{"compound": "K2RuONI5", "space_group": "Pnma", "method": "r2SCAN+rVV10", "energy offset between the first and second valence bands [eV]": 0.00}
{"compound": "Ba3CaTc2O9", "space_group": "P-3m1", "method": "r2SCAN", "electric field gradient Vzz at Ca [×10²¹ V/m²]": -1.04, "η of the EFG at Ca": 0.54, "Ca quadrupolar coupling constant CQ (absolute value) [MHz]": 1.02, "Ca NQR frequency ν_NQR (highest line) [MHz]": 0.213, "electric field gradient Vzz at Tc [×10²¹ V/m²]": 4.52, "η of the EFG at Tc": 0.17}
{"compound": "LaPuBr6", "space_group": "R-3", "method": "r2SCAN+rVV10", "heat of formation [eV per atom]": -2.03}
{"compound": "SrCo4B4", "space_group": "P42/n", "method": "r2SCAN", "net magnetization [μB/atom]": 0.22}
{"compound": "Sc6PdIn3", "space_group": "P21/m", "method": "r2SCAN", "net magnetization [μB/atom]": 0.00}
{"compound": "Ca3Mg2", "space_group": "P4/mbm", "method": "r2SCAN", "interband ε2 at 0.5 eV": 69, "interband ε2 at 0.75 eV": 50, "interband ε2 at 1 eV": 18, "interband ε2 at 1.25 eV": 8.5, "interband ε2 at 1.5 eV": 5.0, "interband ε2 at 2 eV": 3.1}
{"compound": "K3GeF7", "space_group": "P4/mbm", "method": "r2SCAN", "electron effective mass mn* (density of states) [m0]": 0.66, "effective density of states at the conduction band edge at 300 K [per cm³]": 1.3e+19, "energy distance from the lowest conduction band to the next [eV]": 1.21, "hole effective mass mh* [m0]": 9.3, "density of states effective mass of holes [m0]": 31, "valence-band effective DOS at 300 K [per cm³]": 4.2e+21}
{"compound": "BaTa6O16", "space_group": "Amm2", "method": "r2SCAN", "a-axis hole mass mh,a [m0]": 1.3, "hole mass parallel to the c-axis [m0]": 3.5, "b-axis hole effective mass [m0]": 12}
{"compound": "MgVPd6", "space_group": "P4/mmm", "method": "r2SCAN", "slope of ln(magnetic moment) vs. ln(volume)": 3.33, "incompressibility K [GPa]": 160}
{"compound": "LaPdAgIn", "space_group": "R3m", "method": "r2SCAN", "electric field gradient Vzz at La [×10²¹ V/m²]": -4.04, "η of the EFG at La": 0.00, "La quadrupolar coupling constant CQ (absolute value) [MHz]": 20.1, "La NQR frequency ν_NQR (highest line) [MHz]": 4.31, "electric field gradient Vzz at Pd [×10²¹ V/m²]": 14.2, "η of the EFG at Pd": 0.00}
{"compound": "ordered Sr0.25Ca0.75TiO3", "space_group": "Pm", "method": "r2SCAN", "electron effective mass mn* (density of states) [m0]": 1.7, "effective density of states at the conduction band edge at 300 K [per cm³]": 5.7e+19, "energy distance from the lowest conduction band to the next [eV]": 0.00, "hole effective mass mh* [m0]": 3.3, "density of states effective mass of holes [m0]": 6.3, "valence-band effective DOS at 300 K [per cm³]": 4e+20}
{"compound": "SrCuAgAs2", "space_group": "P4/nmm", "method": "r2SCAN", "λ at the reflectance dip [nm]": 620, "reflectance at the dip [%]": 24}